DFT results

Within PBEsol, Sc/H co-substituted polar orthorhombic ZrO$_2$, Sc at 3.12% of the cation sublattice and H at 1.56% of the anion sublattice (0 GPa, Zr$_{31}$ScO$_{63}$H quasirandom supercell, single configuration, single domain, 1-axis on the long axis, 3-axis on the polarization vector as defined from cubic fluorite) (remark: not checked against measurements) is found to have a piezoelectric constant e33 of -1.47 C/m², a piezoelectric constant e31 of -1.48 C/m², a piezoelectric constant e32 of -1.74 C/m², a piezoelectric constant e15 of -0.25 C/m² and a piezoelectric constant e24 of 0.73 C/m².